| compound | case | method | remark | result |
|---|---|---|---|---|
| a-SiO2 slab with 4.1 surface OH per nm² | reaction O-H* + Ru(chd)(CO)3 → O-Ru(CO)3(chd·H)* (Ru(chd)(CO)3 = tricarbonyl(1,3-cyclohexadiene)ruthenium) at a full inhibitor layer of acetic acid (bound by AcOH + OH* → C2H3O2* + H2O; 3.4 per nm²), less one molecule per cell,, supercell area of 1.45 nm² | r2SCAN+rVV10 | not checked against measurements; one patch of a glass that a learned potential made; the slab has a lower form | reaction energy to the adsorbed products, relative to the separated reactants -0.04 eV |
| hydroxylated monoclinic ZrO2(-111), with 4.5 bridging OH per nm² | reaction O-Zr(NMe2)3* + O3 → O-Zr(NMe2)2(NMeCH2-OOOH)* (oxidant's insertion; following O-H* + Zr(NMe2)4 → O-Zr(NMe2)3* + HNMe2; the grafted Zr is bonded to two O of the surface), 1.33 nm² cell | RPBE//r2SCAN+rVV10 | not checked against measurements | energy change on going from the separated reactants to the product -1.53 eV; energy change from the separated reactants to the product, at the best site located -1.38 eV |
| the reaction CH2C(OH)CHCO* → CH2C(O)CHCO* + H* on Rh(111) | - | optB88-vdW//rev-vdW-DF2 | not checked against measurements | reaction energy relative to isolated adsorbed species, without coadsorbate interactions -0.20 eV |
| the reaction Ru(C2H5)(CO)2* → Ru(CO)2* + C2H5* on Ru(0001) | - | RPBE//rev-vdW-DF2 | this method puts whole depositions too far uphill | reaction energy relative to isolated adsorbed species, without coadsorbate interactions 0.50 eV |